| formula | symmetry | case | theory | result |
|---|---|---|---|---|
| orthorhombic Fe$_2$Pd$_3$Ni$_7$ | Cmmm, orthorhombic | - | OFR2 | density of states within about 0.4 eV of the Fermi energy 0.989 states/eV per atom; spin polarization P close to the Fermi level -65.06 %; maximum site-projected spin moment 3.065 Bohr magnetons |
| monoclinic W$_5$Mo$_7$ | P2/m, monoclinic | Pb$_{\mathrm{Mo}}$ (site 4 of 4), 1-in-14 replacement | GGA-PBEsol | density of states within about 0.4 eV of the Fermi energy 0.572 states/eV per atom |
| Ru4Ga | I4/m | - | LDA | density of states within about 0.4 eV of the Fermi energy 1.197 states/eV per atom |
| orthorhombic Mo$_3$Pd$_{13}$ | Amm2, orthorhombic | - | HISS | density of states within about 0.4 eV of the Fermi energy 0.503 states/eV per atom |